Simulation summary

tetragonal CaMoO4(001) with an orthorhombic Ta5B6(010) overlayer; r2SCAN+rVV10; smallest cross-interface atomic separation 1.46 Å
monoclinic LaTaO4(001) with a cubic Cu(110) overlayer; r2SCAN+rVV10; smallest cross-interface atomic separation 1.90 Å; interface dipole 1.58 eV
tetragonal Ba2PbO4(001) with a cubic Cu(111) overlayer; r2SCAN+rVV10; smallest cross-interface atomic separation 1.97 Å; interface dipole 2.55 eV
hexagonal InGaO3(0001) with a cubic ErAs(100) overlayer, lattice match 2; r2SCAN+rVV10; smallest cross-interface atomic separation 2.19 Å; interface dipole -2.40 eV
tetragonal AgInTe2(110) with a cubic TiN(100) overlayer, lattice match 3; r2SCAN+rVV10; smallest cross-interface atomic separation 2.83 Å; interface dipole -2.09 eV
tetragonal Ba2Nb5O9(001) with an orthorhombic Ta5B6(010) overlayer, lattice match 2; r2SCAN+rVV10; smallest cross-interface atomic separation 2.18 Å
orthorhombic BaZnF4(010) with a cubic CoSi(100) overlayer; r2SCAN+rVV10; smallest cross-interface atomic separation 2.13 Å; interface dipole 1.08 eV
trigonal Ho2O2Se(0001) with a hexagonal Re(0001) overlayer; r2SCAN+rVV10; smallest cross-interface atomic separation 2.23 Å; interface dipole 1.50 eV